Calculated properties

We ran TASK on Zn4In2O7 [P6_3/mmc, No. 194] and found that its computed energy gap is 1.93 eV. When Sb2AsSe2 [C2/m] is calculated with DFT-HSE06, the computed energy gap is 0.47 eV.